When RbIBrCl [Cm] is calculated with r2SCAN+rVV10, the low-frequency dielectric constant is 9.1. We ran r²SCAN on Bi2InPSe3 [P3m1] and found that its electronic contribution to the dielectric constant from r2SCAN is 19.01. When CaGeN2 [I-42d] is calculated with GGA-PBEsol, the average volume per atom is 13.0 Å^3/atom. We ran r²SCAN on Zn2(BF4)As [P212121] and found that its average volume per atom is 15.9 Å^3/atom. We ran r²SCAN on CsBrF6 [R-3] and found that its low-frequency dielectric constant is 6.4. We ran r2SCAN, from the optical spectrum on CaPtSn [F-43m] and found that its intraband plasma frequency is 5.18 eV. We ran the Bethe-Salpeter equation for an X-ray absorption spectrum (on r2SCAN's bands) on LiTlHPO3 [C2] and found that its σ_abs at the first Li K-edge XAS peak (BSE) is 0.970 Mb. We ran r2SCAN, of the electrons alone, at long wavelengths on TaO2Br [Cmcm] and found that its n_max − n_min is 0.277 and its real part of the refractive index is 2.261. We ran r²SCAN on IrSbAs [P21/c] and found that its heat of formation is -0.42 eV per atom. When AgCu3TiSe4 [P-43m] (temperature: 600, doping: 21) is calculated with scattering in proportion to the density of states in r2SCAN with spin-orbit coupling, the Seebeck coefficient α with DOS-proportional scattering at an n-type doping level of 10²¹ cm⁻³ and 600 K is -212 μV K⁻¹ and the p-type Seebeck coefficient S (p = 10²¹ cm⁻³, T = 600 K, τ⁻¹ ∝ DOS) is 107 μV K⁻¹. When PtSnS [P213] is calculated with r2SCAN+rVV10, the largest effective mass of either carrier type along any direction is 1.62 mₑ. We ran r²SCAN on Ti2Tc3CoGe2 [P-4m2] and found that its average volume per atom is 13.8 Å^3/atom. When Ca3Rh4Ge4 [I-43m] is calculated with LDA, the heat of formation is -0.81 eV per atom. When LiRuAl2 [Fm-3m] is calculated with a learned potential, harmonic, on a structure that the potential relaxed and DFT didn't, the lowest Γ-point optical phonon frequency from a machine-learned potential (negative if imaginary) is 225 1/cm, the highest zone-centre mode wavenumber from an ML force field neglecting LO/TO splitting is 456 1/cm, the MLIP-predicted frequency of the softest cell-doubling mode (negative for an unstable mode) is 84 1/cm, the wavenumber of the largest imaginary mode from a machine-learned force field (written as negative, 0 if absent) is 0 1/cm, the MLIP maximum phonon frequency is 478 1/cm and the MLIP-predicted mean phonon wavenumber is 269 1/cm. We ran r²SCAN on AuCu3-type ThSn3 [Pm-3m] and found that its total magnetic moment per atom is 0.00 μB per atom. When LiClO2 [C2/m] is calculated with r2SCAN, of the electrons alone, the n_max − n_min is 0.286 and the real part of the refractive index is 1.569. When Ba2LaCl7 [C2/c] is calculated with r2SCAN+rVV10, the total magnetic moment per atom is 0.00 μB per atom. We ran r²SCAN on VMnOs2 [Fm-3m] and found that its theoretical density is 14.88 g/cm3, its cohesive energy (E_coh) is 6.27 eV per atom and its total DOS at the Fermi energy is 0.48 per eV per atom. When CaMgCd4 [P6/mmm] is calculated with a learned potential, on slabs that it relaxed and DFT didn't, the mean surface energy γ of the equilibrium morphology (slabs relaxed by ML force field, not by DFT) is 0.79 J m⁻², the surface area share of the dominant form in the equilibrium morphology (slabs relaxed by ML potential, not DFT) is 55 %, the flatness of the equilibrium crystal shape from slabs relaxed with a machine-learning potential rather than DFT is 1.19, the Wulff shape elongation (MLIP-relaxed slabs, no DFT relaxation) is 1 and the equilibrium morphology sphericity (slabs optimised by ML potential, not by DFT) is 0.96. When La3Pd2Al7 [R-3m] is calculated with linear response in PBEsol, the electron-phonon coupling constant λ is 0.47. We ran LDA on Mo2C [P-31m] and found that its attenuation length at a wavelength of 30.4 nm from time-dependent DFT is 7.7 nm, its attenuation length at a wavelength of 58.4 nm from time-dependent DFT is 6.0 nm, its reflectivity at 30.4 nm (TDDFT) is 2.35 % and its reflectivity at 58.4 nm (TDDFT) is 30.4 %. When kotoite-type Cd3(BO3)2 is calculated with r²SCAN, the computed minimum vertical gap between the valence and conduction bands is 2.11 eV. We ran a calculation of effective masses (r2SCAN on HSE06's structure, without spin-orbit coupling) on Rb2TlH3S3 [Cm] (remark: or more) and found that its largest principal effective mass of holes is 50 mₑ. When KBr3 [Pnnm] is calculated with G₀W₀@r2SCAN (with r2SCAN's spin-orbit coupling added), the smallest direct bandgap in single-shot GW (G₀W₀) with spin–orbit effects is 4.59 eV and the computed direct QP gap minus fundamental QP gap (G_0W_0, SOC included) is 0.10 eV.